First-principles data

Crystal & Space group & System & Method & Remark & E_vac − EF [eV] \\
\hline
CoPt & P4/nmm & (110) slab, film thickness 7.6 Å & PBEsol & - & 5.30 \\
Sc6Zr2Ag & - & (10-10) surface slab, roughly 15 angstroms thick, using the ordered phase's crystallographic axes, outermost scandium atoms replaced by yttrium & HSEsol & - & 3.56 \\
Mg3Y3IrPt2 & P-62m & (10-10) slab, film thickness 18.9 Å & SG4 & - & 3.03 \\
PdTe5 & P2/m & (100) surface, 20.3 Å film & HSE06 & - & 4.96 \\
Ir2Ni & Immm & (110) slab, film thickness 13.0 Å & optB88-vdW & - & 5.50 \\
Sr2LaTe3 & - & (11-20) surface slab, ~9 Å slab cut parallel to {110} of the cubic parent structure, with Ba occupying the outermost Sr sites & vdW-DF-cx & doubtful & 2.42 \\
LaSc2Al2 & P4/mbm & (100) slab, film thickness 8.5 Å & r²SCAN+D3(BJ)-ATM+SOC & - & 3.98 \\
BaLaAu2Sn2 & P-3m1 & (11-20) surface, 7.2 Å film & r2SCAN & - & 3.65 \\
CaRh2Ge2 & P4/nmm & (100) surface, 4.2 Å film & LDA & - & 4.23 \\
HfAgZn & - & (100) surface slab, roughly 8 angstroms thick, using the ordered phase's crystallographic axes, outermost silver atoms replaced by gold & HSE06 & - & 3.91 \\
Pd8SnSb2 & C2/m & (100) slab, film thickness 13.8 Å & r2SCAN & - & 4.65 \\
V8Ir & I4/mmm & (100) slab, film thickness 8.9 Å & r²SCAN+SOC & - & 3.98 \\
HfTiNi2Si2 & R3m & (11-20) surface, 6.0 Å film & HSE06 & doubtful: the run may have ended in a false, metastable or unconverged electronic or spin state & 4.09 \\
BaPdIn & C2/m & (010) slab, film thickness 9.5 Å & LDA & - & 2.74 \\
TaVB4 & P6/mmm & (11-20) slab, film thickness 4.6 Å & r2SCAN & - & 5.30 \\
MgFeIr2 & Fm-3m & (110) slab, film thickness 8.5 Å & PBEsol & - & 4.61 \\
CuAu5Sn4 & - & (110) surface slab, thickness ~12 Å, In replacing the outermost Sn atoms & vdW-DF2 & - & 4.66 \\
EuHgPb & P6_3mc & (10-10) slab, film thickness 17.2 Å & HSE06 & - & 4.16 \\
Mg3RhCu2 & P4/mmm & (110) slab, film thickness 4.4 Å & HSE06 & - & 3.41 \\
Ti5In4Al & P4/mmm & (110) surface, 8.3 Å film & HSE06 & - & 4.17 \\
Ru3Al2B2 & Cmmm & (100) surface, 6.0 Å film & HSE06 & - & 4.07 \\
Sc5IrNi4 & P4/mmm & (101) surface, 9.2 Å film & HSEsol+SOC & - & 3.66 \\
MnCoPtAl & F-43m & (110) slab, film thickness 8.4 Å & GAM & - & 4.54 \\
TiCoSi4 & R-3m & (11-20) slab, film thickness 3.6 Å & PBEsol & - & 4.59 \\
Co2NiAg & I4/mmm & (100) slab, film thickness 5.4 Å & r2SCAN & - & 4.51 \\
Nb3W2Mo4 & P-3m1 & (10-10) slab, film thickness 11.7 Å & r²SCAN+SOC & - & 3.94 \\
NiSeS & P2_13 & (001) slab, film thickness 11.3 Å & HSE06 & - & 4.78 \\
Bi3InSb2Te9 & - & Sn substituting for Sb (site 2 of 2) in a sheet, 1 in 4 & PBEsol & doubtful & 5.06 \\
BaCaZnIn & F-43m & (110) surface, 5.5 Å film & HSE06 & - & 2.52 \\
ScAuAg & P4/nmm & (100) slab, film thickness 7.0 Å & mTASK & - & 2.93 \\
K2IrCl2Br4 & C2/m & (001) slab, film thickness 5.8 Å & vdW-DF-cx & - & 5.84 \\
RuInI6 & C2 & atomically thin sheet, layer count 2 & BEEF-vdW & - & 5.81 \\